* RbNiF4 (Pmma): r²SCAN+U mass per unit volume 4.26 g/cc, decomposition energy (negative if stable) 53 meV atom⁻¹
* CuIrS3 (Pmma): DFT-HSE06 calculated lowest direct bandgap 1.43 eV
* Ca6Rh (P-3m1): r²SCAN+rVV10 atomic volume 37 Å^3/atom
* BaPdH6 (R-3m): DFT-r2SCAN mass per unit volume 4.29 g/cc, decomposition energy (negative if stable) 77 meV atom⁻¹, E_coh 2.79 eV atom⁻¹
* LuMnGa (P4/nmm): DFT-r2SCAN maximum local magnetic moment 3.75 Bohr magnetons, spontaneous magnetization 0.00 T, abs((N_↑ − N_↓)/(N_↑ + N_↓)) at EF 0.0 %, lowest energy among non-FM spin configurations, referenced to FM -157 meV per magnetic atom
* SbTeCl (P3m1): r²SCAN+D4 atomic volume 32 Å^3/atom
* Co4Ni (R-3m): DFT-r2SCAN net magnetic moment μ 1.7 μB per atom
* Rb2Ge5S11 (P1): r²SCAN+rVV10 atomic volume 25 Å^3/atom